DFT results

1. A15 Mo₃Pt (Pm-3n), substitutional Cu impurity at the Pt site (Cu_Pt), substitution level 1/8: HSE06 hybrid DFT substitution energy 1.00 eV